Calculations on NbMoN2 in Cm ((001) in-plane biaxial strain of +1%) with GGA-PBEsol yield a volume of 10.3 Å³/atom.
With r2SCAN meta-GGA, we obtain for TaTi3Si2Ge2 in Pmmm (+4.5% uniaxial strain parallel to [010]) a volume of 16.0 Å³/atom.
With PET-OMat-S (machine-learned potential), we obtain for HfZr4C2N3 in R-3m (+1.2% uniaxial strain parallel to [0001]) a volume of 12.5 Å³/atom.
Calculations on TiNbN2 in P-6m2 with GGA-PBEsol yield a volume of 9.9 Å³/atom.